DFT results

Task: estimate the hybrid DFT (HSE06) result for the (110) surface of tetragonal RuIr₅ (P4/mmm) (5.7 Å thin film) (remark: doubtful).
Answer: density of states within about 0.2 eV of the Fermi level 0.882 states/eV per atom

Task: estimate the r2SCAN+SOC result for the (010) surface of orthorhombic Mg₂Ir₃Zn₃ (Amm2) (5.9 Å thin film).
Answer: density of states within about 0.2 eV of the Fermi level 0.671 states/eV per atom

Q: What does DFT (r2SCAN) give for the (112̄0) surface of hexagonal BaGeAs (P6̄m2) (13.7 Å thin film)?
A: The density of states within about 0.2 eV of the Fermi level is 0.225 states/eV per atom.

Task: estimate the hybrid DFT (HSE06) result for the (11-20) surface of YZrB4 (P6/mmm) (4.8 Å film).
Answer: density of states within about 0.2 eV of the Fermi level 0.204 states/eV per atom